Simulation summary

La$_2$NbPt$_3$Si$_4$ (P-4m2, #115)
functional: DFT (r2SCAN)
abs(C$_Q$) for Nb: 10.0 MHz
highest ν$_{NQR}$(Nb): 1.67 MHz

SrZn$_2$MnF$_8$ (I-4, #82)
functional: r²SCAN+U
abs(C$_Q$) for Mn: 0.406 MHz
highest ν$_{NQR}$(Mn): 0.122 MHz

Ca2MgRuO6 (C2/m)
functional: DFT (r2SCAN)
abs(C$_Q$) for Mg: 1.39 MHz
highest ν$_{NQR}$(Mg): 0.416 MHz
V$_{zz}$ at the Ru nucleus: -2.80 ×10²¹ V/m²
η$_Q$(Ru): 0.23
abs(C$_Q$) for Ru: 31.1 MHz
highest ν$_{NQR}$(Ru): 9.24 MHz

NbVAl (Imma)
functional: DFT (r2SCAN)
abs(C$_Q$) for V: 3.58 MHz
highest ν$_{NQR}$(V): 0.751 MHz
V$_{zz}$ at the Al nucleus: -2.54 ×10²¹ V/m²
η$_Q$(Al): 0.98
abs(C$_Q$) for Al: 9.00 MHz
highest ν$_{NQR}$(Al): 2.39 MHz

K$_2$Na$_2$Eu$_4$Ta$_2$O$_{13}$ (C2/c, #15)
functional: DFT (r2SCAN)
abs(C$_Q$) for Na: 1.74 MHz
highest ν$_{NQR}$(Na): 0.881 MHz
V$_{zz}$ at the Ta nucleus: 22.8 ×10²¹ V/m²
η$_Q$(Ta): 0.83
abs(C$_Q$) for Ta: 1748 MHz
highest ν$_{NQR}$(Ta): 347 MHz

Ca6NiAs2 (P-62m)
functional: r²SCAN+rVV10
abs(C$_Q$) for As: 11.0 MHz
highest ν$_{NQR}$(As): 5.48 MHz

CrO (Cccm, #66)
functional: r²SCAN+U
abs(C$_Q$) for O: 0.155 MHz
highest ν$_{NQR}$(O): 0.044 MHz

SrGeV2O8 (C2/c)
functional: DFT (r2SCAN)
abs(C$_Q$) for Ge: 11.8 MHz
highest ν$_{NQR}$(Ge): 1.96 MHz
V$_{zz}$ at the V nucleus: 1.48 ×10²¹ V/m²
η$_Q$(V): 0.71
abs(C$_Q$) for V: 1.86 MHz
highest ν$_{NQR}$(V): 0.378 MHz

(O2)Zn2F6 (P2/c)
functional: r²SCAN+rVV10
abs(C$_Q$) for O: 9.28 MHz
highest ν$_{NQR}$(O): 2.71 MHz

Ba$_2$SrLaSe$_4$ (P2/m, #10)
functional: r²SCAN+rVV10
abs(C$_Q$) for La: 9.10 MHz
highest ν$_{NQR}$(La): 1.94 MHz

La2MgPd4As3 (P-4m2)
functional: DFT (r2SCAN)
abs(C$_Q$) for Mg: 1.20 MHz
highest ν$_{NQR}$(Mg): 0.361 MHz

La$_2$Pt$_6$Ge (C2/m, #12)
functional: DFT (r2SCAN)
abs(C$_Q$) for Ge: 30.1 MHz
highest ν$_{NQR}$(Ge): 5.00 MHz

beta-LiVO(AsO$_4$)
functional: r²SCAN+U
abs(C$_Q$) for V: 9.27 MHz
highest ν$_{NQR}$(V): 1.97 MHz
V$_{zz}$ at the As nucleus: 1.64 ×10²¹ V/m²
η$_Q$(As): 0.21
abs(C$_Q$) for As: 12.4 MHz
highest ν$_{NQR}$(As): 6.23 MHz

V$_2$MoTe$_5$Se (Cm, #8)
functional: r²SCAN+rVV10
abs(C$_Q$) for Mo: 5.67 MHz
highest ν$_{NQR}$(Mo): 1.67 MHz
V$_{zz}$ at the Se nucleus: -10.6 ×10²¹ V/m²
η$_Q$(Se): 0.30

ScMgIr (I4mm, #107)
functional: DFT (r2SCAN)
abs(C$_Q$) for Mg: 1.65 MHz
highest ν$_{NQR}$(Mg): 0.496 MHz

HfVInC (P-6m2, #187)
functional: DFT (r2SCAN)
abs(C$_Q$) for V: 0.250 MHz
highest ν$_{NQR}$(V): 0.054 MHz
V$_{zz}$ at the C nucleus: 0.07 ×10²¹ V/m²
η$_Q$(C): 0.00

CaAuGaAl (Cmc2$_1$, #36)
functional: DFT (r2SCAN)
abs(C$_Q$) for Ga: 13.1 MHz
highest ν$_{NQR}$(Ga): 6.74 MHz
V$_{zz}$ at the Al nucleus: 1.49 ×10²¹ V/m²
η$_Q$(Al): 0.45
abs(C$_Q$) for Al: 5.30 MHz
highest ν$_{NQR}$(Al): 1.53 MHz

RbAsS₃ (P2₁)
functional: r²SCAN+rVV10
abs(C$_Q$) for As: 174 MHz
highest ν$_{NQR}$(As): 88.2 MHz

LaPdAlN (P4/nmm)
functional: DFT (r2SCAN)
abs(C$_Q$) for Al: 13.9 MHz
highest ν$_{NQR}$(Al): 4.16 MHz
V$_{zz}$ at the N nucleus: -2.27 ×10²¹ V/m²
η$_Q$(N): 0.00
abs(C$_Q$) for N: 1.12 MHz
highest ν$_{NQR}$(N): 0.843 MHz

C3H9F6N3O2V2 (P2221)
functional: r²SCAN+U+rVV10
abs(C$_Q$) for O: 1.62 MHz
highest ν$_{NQR}$(O): 0.478 MHz

ScCrTaO$_6$ (P4$_2$nm, #102)
functional: r²SCAN+U
abs(C$_Q$) for Cr: 31.2 MHz
highest ν$_{NQR}$(Cr): 15.7 MHz
V$_{zz}$ at the Ta nucleus: 15.2 ×10²¹ V/m²
η$_Q$(Ta): 0.11
abs(C$_Q$) for Ta: 1167 MHz
highest ν$_{NQR}$(Ta): 250 MHz

SrIn$_2$Te$_2$Se$_2$ (Cccm, #66)
functional: r²SCAN+rVV10
abs(C$_Q$) for In: 83.8 MHz
highest ν$_{NQR}$(In): 13.1 MHz
V$_{zz}$ at the Te nucleus: -34.4 ×10²¹ V/m²
η$_Q$(Te): 0.48
V$_{zz}$ at the Se nucleus: -21.7 ×10²¹ V/m²
η$_Q$(Se): 0.12

CaCu$_2$Al$_3$ (Cmcm, #63)
functional: DFT (r2SCAN)
abs(C$_Q$) for Cu: 11.8 MHz
highest ν$_{NQR}$(Cu): 6.03 MHz

ordered Ba$_{0.5}$Ca$_{0.5}$Ni$_2$Si (P-6m2, #187)
functional: DFT (r2SCAN)
abs(C$_Q$) for Ca: 3.67 MHz
highest ν$_{NQR}$(Ca): 0.787 MHz
V$_{zz}$ at the Si nucleus: 5.36 ×10²¹ V/m²
η$_Q$(Si): 0.00

NdPdScTe$_3$ (P2$_1$/m, #11)
functional: r²SCAN+rVV10
abs(C$_Q$) for Sc: 3.41 MHz
highest ν$_{NQR}$(Sc): 0.663 MHz

MgCuAs (P63mc)
functional: DFT (r2SCAN)
abs(C$_Q$) for Cu: 0.282 MHz
highest ν$_{NQR}$(Cu): 0.141 MHz
V$_{zz}$ at the As nucleus: 3.28 ×10²¹ V/m²
η$_Q$(As): 0.00
abs(C$_Q$) for As: 24.7 MHz
highest ν$_{NQR}$(As): 12.3 MHz

La2YbS4 (I-42d)
functional: DFT (r2SCAN)
abs(C$_Q$) for S: 2.62 MHz
highest ν$_{NQR}$(S): 1.45 MHz

RaAg2GeS4 (I-42m)
functional: DFT (r2SCAN)
abs(C$_Q$) for Ge: 2.78 MHz
highest ν$_{NQR}$(Ge): 0.463 MHz
V$_{zz}$ at the S nucleus: 12.7 ×10²¹ V/m²
η$_Q$(S): 0.75
abs(C$_Q$) for S: 21.3 MHz
highest ν$_{NQR}$(S): 11.6 MHz

ferruccite (NaBF4) (Cmcm)
functional: DFT (r2SCAN)
abs(C$_Q$) for B: 0.043 MHz
highest ν$_{NQR}$(B): 0.023 MHz

Cs$_3$(B$_{12}$Cl$_{12}$)I (R-3m, #166)
functional: DFT (r2SCAN)
abs(C$_Q$) for I: 68.3 MHz
highest ν$_{NQR}$(I): 20.5 MHz

Sr2MgSbAs (Cmc21)
functional: r²SCAN+rVV10
abs(C$_Q$) for Sb: 159 MHz
highest ν$_{NQR}$(Sb): 44.0 MHz
V$_{zz}$ at the As nucleus: -6.25 ×10²¹ V/m²
η$_Q$(As): 0.42
abs(C$_Q$) for As: 47.0 MHz
highest ν$_{NQR}$(As): 24.2 MHz

Cs2SrTa6Cl18 (R-3)
functional: r²SCAN+rVV10
abs(C$_Q$) for Sr: 6.28 MHz
highest ν$_{NQR}$(Sr): 1.05 MHz
V$_{zz}$ at the Ta nucleus: -20.5 ×10²¹ V/m²
η$_Q$(Ta): 0.01
abs(C$_Q$) for Ta: 1573 MHz
highest ν$_{NQR}$(Ta): 337 MHz